DFT results

Formula & System & Functional & Remark & Result \\
\hline
reaction HCl* → Cl* + H* on Si-terminated tetragonal MoSi2(112) precovered with 3.2 CH per nm² & surface cell area 1.24 nm² & optB88-vdW//rev-vdW-DF2 & not checked against measurements & reaction energy E$_{rxn}$, non-interacting separate adsorbates -2.17 eV \\
OH-terminated α-cristobalite SiO$_2$(101) (4.9 single silanols/nm²) & etch step (*CH2)(*O)2SiF + CH3F(g) → (*O)2SiF2 + *CH2(CH3) (CH3F breaking the Si-C back bond; CH2 in place of one of the site's O neighbours), 1.63 nm² surface cell & r²SCAN+rVV10 & not checked against measurements; the product probably lies well above its usual form & energy of reaction, separated reactants to product -1.07 eV \\